- Fe3Pt3V2 (space group Pmmm, #47), neutral point defect v_Fe (site 3 of 3), 32-atom cell: BEEF-vdW (remark: doubtful) average DOS within approximately ±0.4 eV of the Fermi level 0.794 states/eV per atom, spin polarisation near the Fermi level -74.68 %, cell spin magnetic moment 12.52 Bohr magnetons, largest on-site spin moment 2.623 Bohr magnetons
- ordered In0.5Ga0.5N, (100) film, about 8 Å thick ({11-20} on the underlying hexagonal axes), with Al for the outermost In: HISS valence band maximum below the vacuum level 6.63 eV
- AlBaGeZn2 (space group I4mm, #107): MACE-MPA-0 (machine-learned potential) heat of formation -0.31 eV/atom
- Ga4In2Se3Te3 (space group Cm, #8), sheet, 2 layers: r²SCAN+D3(BJ) nearest-neighbor distance averaged over all atoms 2.551 angstrom, out-of-plane distance between the outermost atoms 13.00 angstrom, mean layer spacing 7.530 angstrom
- CuPSe (space group Pnma, #62), (001) surface plane, 5.4 Å film: hybrid DFT (HSE06) calculated bandgap 0.00 eV
- hcp Ag, (10-11) surface plane, 8.8 Å film: DFT (r2SCAN) average DOS within approximately ±0.2 eV of the Fermi level 0.279 states/eV per atom
- SrCa2Ga2 (space group P4/mbm), (100) surface, 12.3 Å film: hybrid DFT (HSE06) calculated bandgap 0.00 eV
- Ag2Au7In2 (space group C2/m, #12), (110) surface plane, 12.4 Å film: HISS (remark: doubtful: it includes the strain energy of another functional's geometry) E_surf 0.89 J m-2
- HfSeTa (space group P4/nmm, #129), sheet, 3 layers: DFT (LDA) work function 4.23 eV
- Ni2Ti (space group Fmmm, #69): MS-PBEl average DOS within approximately ±0.4 eV of the Fermi level 0.916 states/eV per atom
- Fe3GaSn2 (space group P6/mmm), neutral Ga vacancy, 36-atom cell, from the pure elements: r²SCAN+rVV10 (remark: doubtful: it includes the strain energy of another functional's geometry) E_form 2.70 eV
- chalcopyrite BCuSe2 (space group I-42d, #122): MS1 mean atomic volume 16.8 Å3/atom
- Al2B2Fe3 (space group Cmmm, #65), (100) surface plane, 7.2 Å film: HSE12 (remark: doubtful: it includes the strain energy of another functional's geometry) E_surf 2.06 J m-2
- AsCaNi2Si (space group I4mm, #107), point defect P_As, 1 in 5: PET-OMat-S (machine-learned potential) ΔE_sub -0.53 eV
- Ba4Nb2O9 (space group P63/m), Sn substituting for Nb, 1 in 4: DFT (r2SCAN) ΔE_sub 6.92 eV
- InGa4As4Sb (space group Cm), (010) surface, 4.1 Å film: hybrid DFT (HSE06) valence band maximum below the vacuum level 5.52 eV